{"compound": "LiTi3P4", "space_group": "R-3m, #166", "method": "anisotropic Eliashberg theory in PBEsol", "superconducting temperature by anisotropic Eliashberg theory [K]": 2.4}
{"compound": "CaZn", "space_group": "Cmcm", "method": "anisotropic Eliashberg theory in PBEsol", "superconducting temperature by anisotropic Eliashberg theory [K]": 0.2}
{"compound": "LiPtAl2", "space_group": "Fm-3m, #225", "method": "anisotropic Eliashberg theory in PBEsol", "superconducting temperature by anisotropic Eliashberg theory [K]": 0.0}
{"compound": "Zr2As3Se", "space_group": "P4mm", "method": "anisotropic Eliashberg theory in PBEsol", "superconducting temperature by anisotropic Eliashberg theory [K]": 0.0}